r2SCAN+D3(BJ)-ATM predicts that orthorhombic InB3Sb2As2 (space group Amm2) has a density of states within about 0.2 eV of the Fermi level of 0.172 states/eV per atom.

HSE06 predicts that hexagonal ScTiSnN (space group P-6m2) (remark: doubtful: it includes the strain energy of another functional's geometry) has a formation energy of -1.23 eV per atom.

r2SCAN+D3(BJ) predicts that tetragonal Nb4Si3GeS4 (space group I-42m) has a density of states within about 0.4 eV of the Fermi level of 0.428 states/eV per atom.

r2SCAN predicts that hexagonal ScAgGa (space group P-6m2) (+0.75% uniaxial strain along [1-100]) has a density of states within about 0.2 eV of the Fermi level of 0.687 states/eV per atom, a mean Fermi velocity of 4.372 10⁵ m/s, an energy relative to the unstrained cell of 0.500 meV/atom and a uniaxial stress, positive in tension of 1.143 GPa.

HSE06 gives tetragonal B7NSb6 (space group I-4m2) (remark: doubtful) a calculated band gap of 0.30 eV.

HSE06 gives rhombohedral PbMgC2O6 (space group R-3) (remark: without LO-TO splitting) a highest zone-center phonon frequency of 1478 cm⁻¹.

HSE06 gives orthorhombic VMoP2 (space group Pmm2) (3 + 3 superlattice) a density of states within about 0.4 eV of the Fermi level of 0.412 states/eV per atom.

PBEsol gives tetragonal Al2PBi (space group I-42d) a volume of 25.4 Å³ per atom.

vdW-DF2 gives tetragonal TiAg5 (space group P4/mmm) a volume of 19.6 Å³ per atom.

r2SCAN gives tetragonal Nb2Pd (space group I4/mcm) (-0.8% biaxial strain in the (001) plane) a volume of 17.3 Å³ per atom.

PET-OMat-S (machine-learned potential) predicts that rhombohedral Ni5AuSn6 (space group R-3) (at 8 GPa) has a volume of 17.3 Å³ per atom.

PBEsol predicts that AgPbCl3 (space group Pm) has an elastic Debye temperature of 99.30 K.

PET-MAD-S 1.6 (machine-learned potential) gives SnSi3 (space group Cm) (on the lattice of GeSi3) a lowest optical phonon at the zone centre (negative if imaginary) of 48.13 cm⁻¹.

r2SCAN predicts that tetragonal Ta2W5 (space group I4/mmm) has a formation energy of -0.06 eV per atom.

r2SCAN predicts that rhombohedral CdInBiSe (space group R3m) has a density of states within about 0.2 eV of the Fermi level of 0.048 states/eV per atom.

PBEsol gives chalcopyrite ZnSiSb2 a hole mass (harmonic mean over directions) of 0.088 m_e, a shear modulus (Hill average) of 32.10 GPa, a Young's modulus (Hill average) of 80.99 GPa, an elastic constant C11 of 86.47 GPa and an elastic constant C12 of 41.26 GPa.